Formula; Symmetry; Functional; Arithmetic mean of the Voigt and Reuss shear moduli [GPa]; E_VRH [GPa]; Elastic stiffness coefficient c11 [GPa]; Elastic stiffness coefficient c12 [GPa]; Elastic stiffness coefficient c13 [GPa]; Elastic stiffness coefficient c33 [GPa]
tetragonal RbAuC₂; #123; PET-MAD-S 1.6+D3(BJ) (machine-learned potential); 16.70; 43.65; 28.57; 17.91; -0.48; 391.4